We ran HSE06 hybrid DFT on the F_O-B_Si complex in disilicon dinitride oxide (Cmc2₁) (charge -1, spin 1/2, about C1 symmetry, nucleus: Si with 1 O at 1.63 Å and 3 N at 1.69 to 1.75 Å, 3.26 Å from the atom with the most spin) (remark: this charge is never the stable one; the isotropic part lacks core polarization) and found that its ²⁹Si principal hyperfine coupling constant (smallest in magnitude) is -54.4 MHz, its median-magnitude eigenvalue of A(²⁹Si) is -54.6 MHz and its ²⁹Si HF tensor principal value Aii (largest in magnitude) is -66.0 MHz.
We ran HSE06 hybrid DFT on the Si_N-Si_N complex in beta-trisilicon tetranitride (charge -1, spin 1/2, on the N site with 3 Si at a mean 1.73 Å and the N site with 3 Si at a mean 1.73 Å, about C1 symmetry, nucleus: Si with 4 N at 1.73 to 1.74 Å, 5.29 Å from the atom with the most spin) (remark: this charge is never the stable one; the isotropic part lacks core polarization) and found that its ²⁹Si principal hyperfine coupling constant (smallest in magnitude) is -30.2 MHz, its median-magnitude eigenvalue of A(²⁹Si) is -30.3 MHz and its ²⁹Si HF tensor principal value Aii (largest in magnitude) is -35.4 MHz.
We ran HSE06 hybrid DFT on a pair made of a vanadium dopant on a silicon site and a sulfur dopant on a carbon site in 4H-carborundum (4H polytype, charge 0, spin 3/2, on the quasi-cubic site of C and the quasi-cubic site of Si, about Cs symmetry, nucleus: Si with 4 C at 1.81 to 1.91 Å, 3.2 Å from the atom with the most spin, mean of 2 alike) (remark: the isotropic part lacks core polarization) and found that its ²⁹Si principal hyperfine coupling constant (smallest in magnitude) is -18.8 MHz, its median-magnitude eigenvalue of A(²⁹Si) is -19.0 MHz and its ²⁹Si HF tensor principal value Aii (largest in magnitude) is -20.7 MHz.
When the Niᵢ-In_Si complex in diamond cubic elemental silicon (charge 0, spin 1/2, about Cs symmetry, nucleus: Si with 4 Si at 2.33 to 2.36 Å, 4.47 Å from the atom with the most spin, mean of 2 alike) is calculated with HSE06 hybrid DFT (remark: the isotropic part lacks core polarization), the ²⁹Si principal hyperfine coupling constant (smallest in magnitude) is -15.4 MHz, the median-magnitude eigenvalue of A(²⁹Si) is -15.7 MHz and the ²⁹Si HF tensor principal value Aii (largest in magnitude) is -24.7 MHz.
When Mg on Si's site next to Mg on Si's site in alpha-quartz SiO2 (P3221) (charge -1, spin 1/2, about C1 symmetry, nucleus: Si with 4 O at 1.60 to 1.70 Å, 2.63 Å from the atom with the most spin) is calculated with HSE06 hybrid DFT (remark: the isotropic part lacks core polarization), the ²⁹Si principal hyperfine coupling constant (smallest in magnitude) is 7.94 MHz, the median-magnitude eigenvalue of A(²⁹Si) is 9.83 MHz and the ²⁹Si HF tensor principal value Aii (largest in magnitude) is 10.4 MHz.